Simulation summary

Calculations on Ti4ZnIn3 (space group P4/mmm, tetragonal) with r2SCAN yield a hydrostatic bulk modulus of 102 GPa.

Calculations on La2Hf2O7 (space group P21, monoclinic) with r2SCAN yield a hydrostatic bulk modulus of 131 GPa.